DFT results

| crystal | space group | case | method | remark | result |
|---|---|---|---|---|---|
| GaAl4As4Sb | R3m | - | PBEsol | - | cell parameter a 4.075 angstrom; lattice constant c 49.94 angstrom; crystal density 4.155 g/cc; mean nearest-neighbour distance 2.471 angstrom |
| PbSi$_{3}$C$_{2}$Ge$_{2}$ | P3m1 | lattice parameters set to SnSi$_{3}$C$_{2}$Ge$_{2}$ values | rev-vdW-DF2 | - | mean nearest-neighbour distance 2.222 angstrom; mean distance between the Pb site and its first-shell neighbors 3.115 angstrom |
| ordered AlSb$_{0.25}$As$_{0.75}$ | P$\bar{4}$3m | lattice parameters set to Ga$_{4}$SbAs$_{3}$ values | PBE | - | computed minimum direct energy gap 0.730 eV |
| CuY$_{2}$O$_{4}$ | I4/mmm | - | LDA | doubtful | near-Fermi-level density of states (DOS, window half-width ≈ 0.2 eV) 0.099 states/eV per atom |
| indium monoarsenide | - | +1% (001) biaxial strain | r2SCAN+D4 | - | strain energy 1.288 meV/atom; direction-averaged in-plane stress σ$_{ip}$ (positive for tension) 0.748 GPa |
| mitrofanovite Pt$_{3}$Te$_{4}$ | - | +2% (0001) biaxial strain | r2SCAN+rVV10 | - | near-Fermi-level density of states (DOS, window half-width ≈ 0.2 eV) 0.318 states/eV per atom; strain energy 10.46 meV/atom; direction-averaged in-plane stress σ$_{ip}$ (positive for tension) 3.544 GPa |
| Ir6AgNi | P-6m2 | - | LDA | - | near-Fermi-level density of states (DOS, window half-width ≈ 0.2 eV) 1.900 states/eV per atom; spin polarisation near the Fermi level -5.00 %; maximum local spin moment 0.345 Bohr magnetons |
| NiPt$_{3}$Si$_{4}$ | Pm | +2% (001) biaxial strain | PET-MAD-S 1.6 (machine-learned potential) | - | V/N 14.6 Å^3/atom |
| Ga$_{5}$InTe$_{5}$Se | - | freestanding sheet, biaxially strained in plane by +1.5% | RPBE | doubtful | ionisation energy 5.28 eV |
| ordered W$_{0.5}$Mo$_{0.5}$PCl | P$\bar{6}$m2 | - | rVV10 | - | near-Fermi-level density of states (DOS, window half-width ≈ 0.2 eV) 0.815 states/eV per atom |
| WTaN$_{2}$ | Pmm2 | -1.5% (100) biaxial strain | PBE | - | cell parameter a 2.912 angstrom; b-axis length 2.869 angstrom; lattice constant c 4.967 angstrom; crystal density 15.72 g/cc; mean nearest-neighbour distance 2.202 angstrom; minimum distance from W to its nearest neighbors 2.197 angstrom |
| SnZrPb$_{2}$O$_{6}$ | Pm | lattice parameters set to Pb$_{2}$ZrTiO$_{6}$ values | HSE03 | - | computed E$_{gap}$ 3.15 eV |